| Crystal | Symmetry | System | Functional | Remark | Result |
|---|---|---|---|---|---|
| orthorhombic MgGeN2 | Pna21 | +3% biaxial strain in the (100) plane, other dimensions held | optB88-vdW | - | strain-induced change in total energy 22.41 meV per atom; average in-plane stress (σxx + σyy)/2 (tensile > 0) 9.383 GPa |
| SnSiO4 | Cmmm | -1.2% biaxial strain in the (010) plane | PBEsol | without LO-TO splitting | highest-frequency Γ mode without LO–TO splitting 857 cm⁻¹ |
| KSn2AsBr2 | P-6m2, No. 187 | +1.2% shear strain between [0001] and [11-20] | PET-MAD-S 1.6 (machine-learned potential) | - | strain-induced change in total energy 0.271 meV per atom; τ_shear 0.248 GPa |
| AuCu5I6 | P3m1, No. 156 | +1% biaxial strain in the (11-20) plane | PBEsol | - | lattice parameter along the a axis 4.266 Å; c-axis length 21.43 Å; ρ 6.342 g/cm³; avg. NN distance rNN 2.602 Å; shortest bond length from Cu to its first coordination sphere 2.582 Å; maximum distance from Cu to its first-shell neighbors 2.608 Å |
| Ga4As3 | R-3m, No. 166 | - | PBEsol | - | enthalpy of formation -0.06 eV atom⁻¹ |
| Sr2RuNbO6 | P4/mmm, No. 123 | - | PBE | doubtful | density of states within about 0.2 eV of the Fermi energy 0.264 states/eV per atom; spin polarization near the Fermi level -34.93 %; maximum spin magnetic moment on a single atom 0.838 Bohr magnetons |
| Mo2S3Se | P3m1 | - | GFN1-xTB (tight binding) | doubtful: it relaxed to a cell whose proportions differ from the given one's by over 8% | atomic volume 18.5 A^3/atom |
| TaNbO5 | P21/m, No. 11 | - | vdW-DF-cx | - | atomic volume 13.9 A^3/atom |